DFT results

Formula; Space group; Case; Method; Remark; Result
YTiZr₂; P3m1; -1% biaxial strain in the (0001) plane; PET-OMAD-S (machine-learned potential); -; "energy relative to the unstrained cell 2.036 meV/atom; mean in-plane stress, positive in tension -1.468 GPa"
chalcopyrite CuBS₂; -; +1% biaxial strain in the (001) plane; MACE-MPA-0 (machine-learned potential); -; "energy relative to the unstrained cell 1.204 meV/atom; mean in-plane stress, positive in tension 1.347 GPa"
Fe₂PtNi; Pmmm; -1.6% biaxial strain in the (010) plane; DFT (PBEsol); doubtful; energy relative to the unstrained cell 6.930 meV/atom
PNbS₄; I-4; -2% biaxial strain in the (001) plane; r2SCAN meta-GGA; -; "energy relative to the unstrained cell 0.754 meV/atom; mean in-plane stress, positive in tension -0.227 GPa"